Relaxed structures from a DFT study of AlH(N(CH3)3) adsorbed on Al/Cu-terminated η2-CuAl(001) (axes b < c < a)

They can include metastable forms and reference structures, such as a clean host or a free molecule. Learned potentials proposed many of the starting structures, and made any amorphous part.

A slab (Al61C3Cu55H10N), relaxed in rev-vdW-DF2 with the first 80 atoms held:
130
Lattice="11.861 0 0 -5.7262 10.3872 0 0 0 30" pbc="T T F"
Al 3.222 1.439 6
Cu 5.719 1.651 6.026
Al -0.295 3.516 6
Cu 2.202 3.728 6.026
Al 8.048 5.594 6
Cu -1.315 5.806 6.026
Al 4.531 7.671 6
Cu 7.028 7.883 6.026
Al 1.013 9.749 6
Cu 3.511 9.961 6.026
Al 8.217 1.863 6.053
Al 4.699 3.94 6.053
Al 1.182 6.018 6.053
Al -2.335 8.095 6.053
Al 6.008 10.173 6.053
Cu 1.074 1.818 7.314
Cu 9.417 3.895 7.314
Cu 5.9 5.973 7.314
Cu 2.382 8.05 7.314
Cu -1.135 10.128 7.314
Cu 10.333 1.429 7.399
Cu 6.815 3.507 7.399
Cu 3.298 5.584 7.399
Cu -0.219 7.662 7.399
Cu -3.737 9.739 7.399
Al 5.745 1.694 8.638
Al 2.228 3.772 8.638
Al -1.29 5.849 8.638
Al 7.054 7.926 8.638
Al 3.536 10.004 8.638
Al 2.954 0.985 8.86
Al -0.563 3.063 8.86
Al 7.78 5.14 8.86
Al 4.263 7.217 8.86
Al 0.745 9.295 8.86
Al 0.163 0.276 9.083
Al 8.507 2.353 9.083
Al 4.989 4.431 9.083
Al 1.472 6.508 9.083
Al -2.046 8.586 9.083
Cu 7.436 0.541 10.321
Cu 3.919 2.618 10.321
Cu 0.401 4.696 10.321
Cu -3.116 6.773 10.321
Cu 5.227 8.851 10.321
Cu 4.834 0.152 10.406
Cu 1.317 2.229 10.406
Cu -2.201 4.307 10.406
Cu 6.143 6.384 10.406
Cu 2.625 8.462 10.406
Al 9.552 0.107 11.668
Cu 0.189 0.319 11.694
Al 2.686 0.531 11.72
Al 6.035 2.185 11.668
Cu 8.532 2.397 11.694
Al -0.832 2.608 11.72
Al 2.517 4.262 11.668
Cu 5.015 4.474 11.694
Al 7.512 4.686 11.72
Al -1 6.34 11.668
Cu 1.497 6.551 11.694
Al 3.995 6.763 11.72
Al -4.518 8.417 11.668
Cu -2.02 8.629 11.694
Al 0.477 8.841 11.72
Cu 7.404 0.486 12.982
Cu 3.886 2.564 12.982
Cu 0.369 4.641 12.982
Cu -3.148 6.718 12.982
Cu 5.195 8.796 12.982
Cu 4.802 0.097 13.067
Cu 1.284 2.175 13.067
Cu -2.233 4.252 13.067
Cu 6.111 6.33 13.067
Cu 2.593 8.407 13.067
Al 0.214 0.362 14.305
Al 8.557 2.44 14.305
Al 5.04 4.517 14.305
Al 1.523 6.595 14.305
Al -1.995 8.672 14.305
Al 5.777 1.748 14.543
Al 2.265 3.841 14.522
Al 3.579 10.07 14.522
Al -1.249 5.871 14.574
Al 7.053 7.972 14.574
Al 2.978 1.035 14.744
Al -0.507 3.077 14.74
Al 4.248 7.274 14.74
Al 0.777 9.34 14.744
Al 7.806 5.183 14.769
Cu -2.877 7.178 16.026
Cu 10.253 1.281 16.063
Cu 6.729 3.36 16.082
Cu 3.206 5.443 16.063
Cu -0.325 7.543 16.057
Cu -3.789 9.589 16.057
Cu 7.69 0.979 16.173
Cu 4.18 3.052 16.173
Cu 0.663 5.13 16.178
Cu 5.481 9.289 16.178
Al 0.595 0.961 17.13
Al 8.953 3.084 17.115
Al 5.413 5.175 17.115
Al 1.864 7.217 17.13
Cu 3.046 1.13 17.247
Cu -0.457 3.188 17.248
Cu 4.322 7.371 17.248
Cu 0.828 9.446 17.247
Al 5.496 1.273 17.304
Al 2 3.375 17.3
Cu 7.871 5.294 17.275
Al 3.299 9.613 17.3
Al -1.663 9.234 17.359
Al -1.426 5.454 17.459
Al 6.773 7.617 17.458
Al -2.936 7.079 18.768
H -2.064 8.554 18.951
H 8.593 4.776 20.706
H 7.061 5.686 20.706
N -3.056 6.877 20.835
H -1.162 5.944 20.963
H 7.08 8.094 20.962
C 8.065 5.631 21.148
H -1.137 7.721 21.134
H -3.232 8.966 21.133
C -1.684 6.806 21.397
C -3.774 8.048 21.397
H 7.988 5.502 22.241
H -1.728 6.704 22.495
H -3.843 7.96 22.495

A slab (Al61C3Cu55H10N), relaxed in rev-vdW-DF2 with the first 80 atoms held:
130
Lattice="11.861 0 0 -5.7262 10.3872 0 0 0 30" pbc="T T F"
Al 3.222 1.439 6
Cu 5.719 1.651 6.026
Al -0.295 3.516 6
Cu 2.202 3.728 6.026
Al 8.048 5.594 6
Cu -1.315 5.806 6.026
Al 4.531 7.671 6
Cu 7.028 7.883 6.026
Al 1.013 9.749 6
Cu 3.511 9.961 6.026
Al 8.217 1.863 6.053
Al 4.699 3.94 6.053
Al 1.182 6.018 6.053
Al -2.335 8.095 6.053
Al 6.008 10.173 6.053
Cu 1.074 1.818 7.314
Cu 9.417 3.895 7.314
Cu 5.9 5.973 7.314
Cu 2.382 8.05 7.314
Cu -1.135 10.128 7.314
Cu 10.333 1.429 7.399
Cu 6.815 3.507 7.399
Cu 3.298 5.584 7.399
Cu -0.219 7.662 7.399
Cu -3.737 9.739 7.399
Al 5.745 1.694 8.638
Al 2.228 3.772 8.638
Al -1.29 5.849 8.638
Al 7.054 7.926 8.638
Al 3.536 10.004 8.638
Al 2.954 0.985 8.86
Al -0.563 3.063 8.86
Al 7.78 5.14 8.86
Al 4.263 7.217 8.86
Al 0.745 9.295 8.86
Al 0.163 0.276 9.083
Al 8.507 2.353 9.083
Al 4.989 4.431 9.083
Al 1.472 6.508 9.083
Al -2.046 8.586 9.083
Cu 7.436 0.541 10.321
Cu 3.919 2.618 10.321
Cu 0.401 4.696 10.321
Cu -3.116 6.773 10.321
Cu 5.227 8.851 10.321
Cu 4.834 0.152 10.406
Cu 1.317 2.229 10.406
Cu -2.201 4.307 10.406
Cu 6.143 6.384 10.406
Cu 2.625 8.462 10.406
Al 9.552 0.107 11.668
Cu 0.189 0.319 11.694
Al 2.686 0.531 11.72
Al 6.035 2.185 11.668
Cu 8.532 2.397 11.694
Al -0.832 2.608 11.72
Al 2.517 4.262 11.668
Cu 5.015 4.474 11.694
Al 7.512 4.686 11.72
Al -1 6.34 11.668
Cu 1.497 6.551 11.694
Al 3.995 6.763 11.72
Al -4.518 8.417 11.668
Cu -2.02 8.629 11.694
Al 0.477 8.841 11.72
Cu 7.404 0.486 12.982
Cu 3.886 2.564 12.982
Cu 0.369 4.641 12.982
Cu -3.148 6.718 12.982
Cu 5.195 8.796 12.982
Cu 4.802 0.097 13.067
Cu 1.284 2.175 13.067
Cu -2.233 4.252 13.067
Cu 6.111 6.33 13.067
Cu 2.593 8.407 13.067
Al 0.214 0.362 14.305
Al 8.557 2.44 14.305
Al 5.04 4.517 14.305
Al 1.523 6.595 14.305
Al -1.995 8.672 14.305
Al 5.783 1.764 14.522
Al 7.097 7.993 14.522
Al 3.568 10.058 14.543
Al 2.268 3.793 14.575
Al -1.29 5.895 14.575
Al 3.01 1 14.74
Al 7.766 5.196 14.74
Al 4.295 7.262 14.745
Al 0.769 9.345 14.745
Al -0.538 3.106 14.769
Cu 0.64 5.101 16.027
Cu 10.247 1.283 16.083
Cu 6.724 3.365 16.063
Cu 3.193 5.466 16.057
Cu -0.272 7.512 16.058
Cu -3.816 9.59 16.063
Cu 7.697 0.974 16.174
Cu 4.18 3.053 16.178
Cu -2.862 7.212 16.178
Cu 5.481 9.288 16.173
Al 0.61 1.006 17.115
Al 8.931 3.098 17.114
Al 5.382 5.14 17.129
Al -1.614 9.271 17.13
Cu 3.06 1.111 17.248
Cu 7.84 5.294 17.248
Cu 4.346 7.368 17.247
Cu 0.838 9.44 17.248
Al 5.517 1.297 17.3
Cu -0.472 3.217 17.275
Al 6.817 7.536 17.3
Al 3.288 9.582 17.304
Al 1.855 7.156 17.361
Al 2.092 3.376 17.459
Al -1.569 5.54 17.459
Al 0.582 4.999 18.772
H 1.456 6.472 18.954
H 0.181 2.698 20.695
H -1.323 3.655 20.709
N 0.458 4.792 20.839
H 2.322 3.801 20.958
H -1.23 6.059 20.975
C -0.319 3.566 21.146
H 2.401 5.576 21.138
H 0.345 6.883 21.151
C 1.827 4.677 21.398
C -0.224 5.979 21.409
H -0.394 3.431 22.238
H 1.782 4.571 22.496
H -0.296 5.887 22.506

A slab (Al61C3Cu55H10N), relaxed in rev-vdW-DF2 with the first 80 atoms held:
130
Lattice="11.861 0 0 -5.7262 10.3872 0 0 0 30" pbc="T T F"
Al 3.222 1.439 6
Cu 5.719 1.651 6.026
Al -0.295 3.516 6
Cu 2.202 3.728 6.026
Al 8.048 5.594 6
Cu -1.315 5.806 6.026
Al 4.531 7.671 6
Cu 7.028 7.883 6.026
Al 1.013 9.749 6
Cu 3.511 9.961 6.026
Al 8.217 1.863 6.053
Al 4.699 3.94 6.053
Al 1.182 6.018 6.053
Al -2.335 8.095 6.053
Al 6.008 10.173 6.053
Cu 1.074 1.818 7.314
Cu 9.417 3.895 7.314
Cu 5.9 5.973 7.314
Cu 2.382 8.05 7.314
Cu -1.135 10.128 7.314
Cu 10.333 1.429 7.399
Cu 6.815 3.507 7.399
Cu 3.298 5.584 7.399
Cu -0.219 7.662 7.399
Cu -3.737 9.739 7.399
Al 5.745 1.694 8.638
Al 2.228 3.772 8.638
Al -1.29 5.849 8.638
Al 7.054 7.926 8.638
Al 3.536 10.004 8.638
Al 2.954 0.985 8.86
Al -0.563 3.063 8.86
Al 7.78 5.14 8.86
Al 4.263 7.217 8.86
Al 0.745 9.295 8.86
Al 0.163 0.276 9.083
Al 8.507 2.353 9.083
Al 4.989 4.431 9.083
Al 1.472 6.508 9.083
Al -2.046 8.586 9.083
Cu 7.436 0.541 10.321
Cu 3.919 2.618 10.321
Cu 0.401 4.696 10.321
Cu -3.116 6.773 10.321
Cu 5.227 8.851 10.321
Cu 4.834 0.152 10.406
Cu 1.317 2.229 10.406
Cu -2.201 4.307 10.406
Cu 6.143 6.384 10.406
Cu 2.625 8.462 10.406
Al 9.552 0.107 11.668
Cu 0.189 0.319 11.694
Al 2.686 0.531 11.72
Al 6.035 2.185 11.668
Cu 8.532 2.397 11.694
Al -0.832 2.608 11.72
Al 2.517 4.262 11.668
Cu 5.015 4.474 11.694
Al 7.512 4.686 11.72
Al -1 6.34 11.668
Cu 1.497 6.551 11.694
Al 3.995 6.763 11.72
Al -4.518 8.417 11.668
Cu -2.02 8.629 11.694
Al 0.477 8.841 11.72
Cu 7.404 0.486 12.982
Cu 3.886 2.564 12.982
Cu 0.369 4.641 12.982
Cu -3.148 6.718 12.982
Cu 5.195 8.796 12.982
Cu 4.802 0.097 13.067
Cu 1.284 2.175 13.067
Cu -2.233 4.252 13.067
Cu 6.111 6.33 13.067
Cu 2.593 8.407 13.067
Al 0.214 0.362 14.305
Al 8.557 2.44 14.305
Al 5.04 4.517 14.305
Al 1.523 6.595 14.305
Al -1.995 8.672 14.305
Al 5.785 1.762 14.527
Al -1.26 5.921 14.524
Al 7.092 7.985 14.54
Al 3.569 10.087 14.512
Al 2.232 3.774 14.607
Al -0.587 3.112 14.732
Al 7.807 5.185 14.745
Al 3.008 1.004 14.751
Al 4.282 7.3 14.783
Al 0.789 9.343 14.757
Cu 3.258 5.447 15.979
Cu 10.253 1.278 16.07
Cu 4.146 3.059 16.137
Cu 6.725 3.37 16.074
Cu 0.649 5.099 16.086
Cu -0.293 7.517 16.074
Cu -3.839 9.602 16.084
Cu 7.685 0.979 16.167
Cu -2.858 7.219 16.177
Cu 5.468 9.265 16.195
Al 0.595 1.024 17.139
Al 8.931 3.065 17.115
Al -1.622 9.325 17.094
Cu -0.475 3.219 17.233
Cu 7.901 5.291 17.248
Cu 3.037 1.16 17.252
Al 5.508 1.342 17.318
Al 5.444 5.057 17.331
Al -1.486 5.468 17.308
Al 1.837 7.177 17.26
Cu 4.305 7.332 17.34
Al 6.788 7.485 17.304
Cu 0.826 9.455 17.265
Al 3.278 9.595 17.28
Al 2.002 3.461 17.599
Al 3.223 5.417 18.771
H 4.815 4.675 18.925
H 4.354 7.671 20.533
H 1.94 7.475 20.626
N 3.298 5.863 20.826
H 5.379 6.243 20.827
H 1.184 5.889 20.943
C 4.449 6.748 21.12
C 2.032 6.54 21.196
H 2.584 3.935 21.322
H 4.362 4.093 21.279
C 3.429 4.591 21.574
H 4.479 6.987 22.198
H 2.023 6.761 22.278
H 3.439 4.785 22.66

A slab (Al61C3Cu55H10N), relaxed in rev-vdW-DF2 with the first 80 atoms held:
130
Lattice="11.861 0 0 -5.7262 10.3872 0 0 0 30" pbc="T T F"
Al 3.222 1.439 6
Cu 5.719 1.651 6.026
Al -0.295 3.516 6
Cu 2.202 3.728 6.026
Al 8.048 5.594 6
Cu -1.315 5.806 6.026
Al 4.531 7.671 6
Cu 7.028 7.883 6.026
Al 1.013 9.749 6
Cu 3.511 9.961 6.026
Al 8.217 1.863 6.053
Al 4.699 3.94 6.053
Al 1.182 6.018 6.053
Al -2.335 8.095 6.053
Al 6.008 10.173 6.053
Cu 1.074 1.818 7.314
Cu 9.417 3.895 7.314
Cu 5.9 5.973 7.314
Cu 2.382 8.05 7.314
Cu -1.135 10.128 7.314
Cu 10.333 1.429 7.399
Cu 6.815 3.507 7.399
Cu 3.298 5.584 7.399
Cu -0.219 7.662 7.399
Cu -3.737 9.739 7.399
Al 5.745 1.694 8.638
Al 2.228 3.772 8.638
Al -1.29 5.849 8.638
Al 7.054 7.926 8.638
Al 3.536 10.004 8.638
Al 2.954 0.985 8.86
Al -0.563 3.063 8.86
Al 7.78 5.14 8.86
Al 4.263 7.217 8.86
Al 0.745 9.295 8.86
Al 0.163 0.276 9.083
Al 8.507 2.353 9.083
Al 4.989 4.431 9.083
Al 1.472 6.508 9.083
Al -2.046 8.586 9.083
Cu 7.436 0.541 10.321
Cu 3.919 2.618 10.321
Cu 0.401 4.696 10.321
Cu -3.116 6.773 10.321
Cu 5.227 8.851 10.321
Cu 4.834 0.152 10.406
Cu 1.317 2.229 10.406
Cu -2.201 4.307 10.406
Cu 6.143 6.384 10.406
Cu 2.625 8.462 10.406
Al 9.552 0.107 11.668
Cu 0.189 0.319 11.694
Al 2.686 0.531 11.72
Al 6.035 2.185 11.668
Cu 8.532 2.397 11.694
Al -0.832 2.608 11.72
Al 2.517 4.262 11.668
Cu 5.015 4.474 11.694
Al 7.512 4.686 11.72
Al -1 6.34 11.668
Cu 1.497 6.551 11.694
Al 3.995 6.763 11.72
Al -4.518 8.417 11.668
Cu -2.02 8.629 11.694
Al 0.477 8.841 11.72
Cu 7.404 0.486 12.982
Cu 3.886 2.564 12.982
Cu 0.369 4.641 12.982
Cu -3.148 6.718 12.982
Cu 5.195 8.796 12.982
Cu 4.802 0.097 13.067
Cu 1.284 2.175 13.067
Cu -2.233 4.252 13.067
Cu 6.111 6.33 13.067
Cu 2.593 8.407 13.067
Al 0.214 0.362 14.305
Al 8.557 2.44 14.305
Al 5.04 4.517 14.305
Al 1.523 6.595 14.305
Al -1.995 8.672 14.305
Al 5.794 1.755 14.524
Al -1.25 5.917 14.527
Al 7.11 7.996 14.512
Al 3.569 10.065 14.54
Al 2.227 3.777 14.607
Al 3.009 0.988 14.732
Al 0.771 9.34 14.744
Al -0.574 3.119 14.75
Al 7.801 5.201 14.757
Al 4.327 7.275 14.784
Cu 3.197 5.483 15.979
Cu 10.261 1.273 16.083
Cu 4.152 3.03 16.087
Cu 6.723 3.373 16.074
Cu 0.676 5.107 16.136
Cu -0.296 7.516 16.074
Cu -3.831 9.595 16.07
Cu 7.701 0.982 16.177
Cu -2.853 7.203 16.166
Cu 5.473 9.261 16.195
Al 0.608 1.014 17.14
Al 8.948 3.08 17.094
Al -1.628 9.3 17.115
Cu 3.048 1.137 17.232
Cu 0.819 9.474 17.248
Al 5.506 1.338 17.308
Cu -0.452 3.219 17.251
Al 5.398 5.074 17.263
Cu 7.882 5.288 17.265
Al -1.484 5.471 17.318
Al 1.801 7.21 17.33
Cu 4.342 7.31 17.343
Al 6.82 7.503 17.28
Al 3.278 9.558 17.305
Al 2.061 3.42 17.595
Al 3.183 5.431 18.766
H 1.77 6.474 18.924
H 5.576 5.215 20.643
H 4.639 7.45 20.567
N 3.518 5.676 20.827
H 2.895 7.697 20.845
H 4.513 3.81 20.932
C 3.769 7.102 21.141
C 4.698 4.859 21.2
H 2.13 4.147 21.286
H 1.452 5.798 21.258
C 2.32 5.195 21.554
H 3.955 7.226 22.222
H 4.886 4.939 22.285
H 2.475 5.28 22.644

A slab (Al61C3Cu55H10N), relaxed in rev-vdW-DF2 with the first 80 atoms held:
130
Lattice="11.861 0 0 -5.7262 10.3872 0 0 0 30" pbc="T T F"
Al 3.222 1.439 6
Cu 5.719 1.651 6.026
Al -0.295 3.516 6
Cu 2.202 3.728 6.026
Al 8.048 5.594 6
Cu -1.315 5.806 6.026
Al 4.531 7.671 6
Cu 7.028 7.883 6.026
Al 1.013 9.749 6
Cu 3.511 9.961 6.026
Al 8.217 1.863 6.053
Al 4.699 3.94 6.053
Al 1.182 6.018 6.053
Al -2.335 8.095 6.053
Al 6.008 10.173 6.053
Cu 1.074 1.818 7.314
Cu 9.417 3.895 7.314
Cu 5.9 5.973 7.314
Cu 2.382 8.05 7.314
Cu -1.135 10.128 7.314
Cu 10.333 1.429 7.399
Cu 6.815 3.507 7.399
Cu 3.298 5.584 7.399
Cu -0.219 7.662 7.399
Cu -3.737 9.739 7.399
Al 5.745 1.694 8.638
Al 2.228 3.772 8.638
Al -1.29 5.849 8.638
Al 7.054 7.926 8.638
Al 3.536 10.004 8.638
Al 2.954 0.985 8.86
Al -0.563 3.063 8.86
Al 7.78 5.14 8.86
Al 4.263 7.217 8.86
Al 0.745 9.295 8.86
Al 0.163 0.276 9.083
Al 8.507 2.353 9.083
Al 4.989 4.431 9.083
Al 1.472 6.508 9.083
Al -2.046 8.586 9.083
Cu 7.436 0.541 10.321
Cu 3.919 2.618 10.321
Cu 0.401 4.696 10.321
Cu -3.116 6.773 10.321
Cu 5.227 8.851 10.321
Cu 4.834 0.152 10.406
Cu 1.317 2.229 10.406
Cu -2.201 4.307 10.406
Cu 6.143 6.384 10.406
Cu 2.625 8.462 10.406
Al 9.552 0.107 11.668
Cu 0.189 0.319 11.694
Al 2.686 0.531 11.72
Al 6.035 2.185 11.668
Cu 8.532 2.397 11.694
Al -0.832 2.608 11.72
Al 2.517 4.262 11.668
Cu 5.015 4.474 11.694
Al 7.512 4.686 11.72
Al -1 6.34 11.668
Cu 1.497 6.551 11.694
Al 3.995 6.763 11.72
Al -4.518 8.417 11.668
Cu -2.02 8.629 11.694
Al 0.477 8.841 11.72
Cu 7.404 0.486 12.982
Cu 3.886 2.564 12.982
Cu 0.369 4.641 12.982
Cu -3.148 6.718 12.982
Cu 5.195 8.796 12.982
Cu 4.802 0.097 13.067
Cu 1.284 2.175 13.067
Cu -2.233 4.252 13.067
Cu 6.111 6.33 13.067
Cu 2.593 8.407 13.067
Al 0.214 0.362 14.305
Al 8.557 2.44 14.305
Al 5.04 4.517 14.305
Al 1.523 6.595 14.305
Al -1.995 8.672 14.305
Al 5.801 1.763 14.512
Al 2.26 3.833 14.54
Al -1.241 5.91 14.524
Al 3.576 10.072 14.527
Al 7.053 7.932 14.607
Al -0.537 3.108 14.744
Al 7.835 5.143 14.732
Al 3.018 1.042 14.784
Al 4.252 7.274 14.751
Al 0.766 9.356 14.757
Cu -3.838 9.638 15.979
Cu 10.256 1.284 16.074
Cu 6.721 3.363 16.07
Cu 3.227 5.428 16.084
Cu -2.883 7.185 16.086
Cu -0.311 7.528 16.074
Cu 5.503 9.262 16.137
Cu 7.699 0.971 16.167
Cu 4.165 3.029 16.195
Cu 0.666 5.137 16.177
Al 8.925 3.069 17.115
Al 5.435 5.17 17.139
Al 1.914 7.236 17.094
Cu -0.489 3.242 17.248
Cu 7.874 5.293 17.233
Al 0.492 0.977 17.331
Cu 3.034 1.078 17.341
Al 5.511 1.271 17.28
Al 1.97 3.326 17.304
Al -1.529 5.494 17.309
Cu 4.375 7.374 17.251
Al -1.636 9.229 17.262
Cu 0.847 9.443 17.265
Al 3.342 9.626 17.318
Al 6.89 7.578 17.598
Al -3.849 9.59 18.769
H 0.461 0.242 18.925
H 3.327 1.252 20.549
H -1.441 9.414 20.635
H 1.582 1.485 20.833
N -3.502 9.856 20.828
H -2.488 8.001 20.942
C 2.463 0.9 21.129
C -2.312 9.055 21.2
H 6.988 8.319 21.307
H 6.294 9.963 21.271
C -4.691 9.371 21.566
H 2.654 1.034 22.208
H -2.118 9.145 22.283
H -4.529 9.465 22.654
